DFT results

tetragonal ThC2N4 in I4/mmm, No. 139, gap: own, wavelength: 589, thickness: 500 by r2SCAN with independent particles and r2SCAN's gap, at long wavelengths -> long-wave refractive index by independent particles 2.26, long-wave birefringence by independent particles 0.903